First-principles data

r²SCAN+rVV10 run on LiBa2GaS4(10-4) slab (space group No. 11), terminated by half a layer of LiBa2GaS4 over LiBa2GaS4 finished: outer atoms move out from slab middle (S) = 0.04 Å, outer atoms move out from slab middle (Li) = -0.54 Å, outer atoms move out from slab middle (Ba) = -0.15 Å, outer atoms move out from slab middle (Ga) = -0.58 Å
r²SCAN+U run on cubic perovskite rubidium manganese trichloride(100) slab, terminated by half a layer of RbCl over MnCl2 finished: outer atoms move out from slab middle (Rb) = -0.32 Å, outer atoms move out from slab middle (Cl) = 0.02 Å
r²SCAN+rVV10 run on RbYbS2(0001) slab (space group No. 166), terminated by half a layer of Rb over S finished: outer atoms move out from slab middle (Rb) = -0.29 Å
r²SCAN+U run on YWO4(111) slab (space group No. 65), terminated by O over O and YW finished: outer atoms move out from slab middle (O) = -0.20 Å
r²SCAN+U run on KCrV2O7(100) slab (space group No. 13), terminated by half a layer of K over O finished: outer atoms move out from slab middle (K) = -0.45 Å
r²SCAN run on LaY2Ni4Zn2(001) slab (space group No. 12), terminated by Y over Ni finished: outer atoms move out from slab middle (Y) = -0.01 Å
r²SCAN run on Au2InSn(011) slab (space group No. 59), terminated by In over 2 Au finished: outer atoms move out from slab middle (In) = 0.01 Å
r²SCAN run on Ag2PdF6(101) slab (space group No. 136), terminated by AgF over F finished: outer atoms move out from slab middle (F) = -0.25 Å, outer atoms move out from slab middle (Ag) = -0.37 Å